Computed values

Na2MgSnSe4(1 0 0) surface [No. 82], 6.9 Å slab by LDA (remark: doubtful: it includes the strain energy of another functional's geometry) → surface formation energy 0.42 J/m^2
CaIn2Ga2(1 0 0) surface [No. 139], 9.1 Å slab by PBEsol → theoretical bandgap 0.00 eV